Task: estimate the DFT (r2SCAN) result for Nd₂Ni₂In (#127).
Answer: size of the In NMR quadrupolar coupling C_Q 126 MHz and highest In NQR frequency 21.1 MHz

Q: What does DFT (r2SCAN) give for Y4PtIn3 (P4/mmm)?
A: The logarithmic volume derivative of the magnetic moment is 1.73 and the bulk modulus is 69.8 GPa.